According to hybrid DFT (HSE06), substitutional lead on the bismuth site in NbBiO4 [P-1] (2i site at (0.27, 0.12, 0.63)) has a transition level above valence band (+1/-1) of 0.90 eV and a transition level below conduction band (+1/-1) of 2.94 eV.
At the r2SCAN+rVV10 level, the (11-1) surface plane of vendidaite (Al2(SO4)(OH)3Cl·6H2O) (terminated by O (out of OH2), with H, 2 H (out of OH2) and H beneath, from the bulk band edges) shows an ionization energy of 7.98 eV.
At the hybrid DFT (HSE06) level, a pair made of hydrogen in an interstitial position and substitutional sulfur on the phosphorus site in ZB InP (remark: shallow levels aren't counted) shows a highest stable charge of 2 e and a lowest stable charge of 0 e.
According to r2SCAN with HSE06 band edges, substitutional arsenic on the oxygen site in C-type Dy2O3 (remark: further charges may be stable) has an emission width at 300 K (hole capture at charge -1) of 0.60 eV.